Calculated properties

[PBE] HfN3Zr2(001) slab (space group Immm), slab thickness = 4.8 Å (remark: doubtful: it includes the strain energy of another functional's geometry): surface energy = 2.59 J m-2
[PBEsol] CoCuAl2 (space group Pmn21): density of states within about 0.2 eV of the Fermi energy = 0.465 states/eV per atom
[HSE06@PBE] Bi2Te3 (space group R-3m), nanosheet, number of layers: 2: EA = 4.24 eV [measured: Bi2Te3 (R-3m): electron affinity = 5.2 eV]
[LDA] AsClNaTi (space group R3m): lowest zone-center optical phonon frequency (negative if imaginary) = 132.7 1/cm
[PBEsol] B2 BrCs(110) slab, slab thickness = 6.0 Å: EA = 1.29 eV
[PBE] Si4SnGe3 (space group Fmm2): crystallographic density Dx = 4.000 g cm⁻³, mean NN distance = 2.441 angstrom, unit cell dimension a = 8.060 angstrom, b lattice parameter = 8.092 angstrom, lattice parameter c = 11.43 angstrom, average distance between Ge and its 4 nearest neighbours = 2.479 angstrom
[r2SCAN] TaNb3N4 (space group Imm2), (100) surface, 4.4 Å film (remark: doubtful: it includes the strain energy of another functional's geometry): surface energy = 2.78 J m-2
[PW91] 4H diamond (C), (0001) surface plane, 16.5 Å thick hydrogen-passivated film: EA = 0.91 eV
[PBE0] Ca3Hf2O12Sn2Sr (space group P-4): calculated bandgap energy = 6.65 eV
[r2SCAN] ZrTi2N3 (space group I4/mmm), neutral Zr vacancy, 30-atom cell: density of states within about 0.4 eV of the Fermi energy = 0.330 states/eV per atom
[LDA] rock-salt TiN (space group Fm-3m): formation energy from the elements = -2.15 eV per atom [measured: formation enthalpy = -338 kJ/mol (cubic, 298 K)]
[HSE06] monoclinic O3W (space group P21/c), neutral vacant W site (site 1 of 2), 32-atom supercell (remark: doubtful): calculated largest gap near EF = 1.569 eV [measured: O3W (P21/c): band gap = 2.7 eV (n-type)]
[PBE] Fe4LaP12 (space group Im-3), neutral La antisite on the Fe site, 34-atom supercell, referenced to the pure elements (remark: doubtful: it includes the strain energy of another functional's geometry): E_f = 5.76 eV
[PBE+D3(BJ)] ordered Mg0.5Zn0.5Cl2 (space group P2/m), nanosheet, number of layers: 2: calculated smallest direct gap = 4.559 eV
[PBEsol] C3Ta2Zr (space group C2/m): density of states within about 0.4 eV of the Fermi energy = 0.294 states/eV per atom
[PBE+D3(BJ)] 1T-Se2Sn (space group P-3m1), nanosheet, 1 layer thick: valence band maximum below the vacuum level = 5.96 eV
[r2SCAN+rVV10] RuY3(100) slab (space group Pnma), slab thickness = 3.6 Å: WF = 2.80 eV
[PBE] O3SnZn (space group R3c), Bi-on-Sn substitution, 1 of 8 replaced: largest atomic spin magnetic moment = 0.143 μB
[LDA] AuCu2 (space group P-3m1): density of states within about 0.2 eV of the Fermi energy = 0.291 states/eV per atom, average Fermi velocity = 10.59 10⁵ m/s
[PBEsol] orthorhombic GeNi(001) slab (space group Pnma), slab thickness = 8.8 Å (remark: doubtful: it includes the strain energy of another functional's geometry): surface energy = 1.65 J m-2
[PBE] geikielite (MgO3Ti) (space group R-3), (0001) surface plane, slab thickness = 18.7 Å: EA = 1.99 eV
[r2SCAN] brookite O2Ti(010) slab, slab thickness = 13.8 Å: EA = 5.47 eV [measured: O2Ti (phase not stated): electron affinity = 3.9 eV]
[PET-OMat-S (machine-learned potential)] Ge3Si2Sn(010) slab (space group Cm), 4.0 Å thick hydrogen-passivated film: surface formation energy with respect to the bulk and H2 molecules = 0.187 J m-2
[r2SCAN] 4H-Ge(0001) slab, 6.6 Å thick hydrogen-passivated film: valence band maximum below the vacuum level = 4.77 eV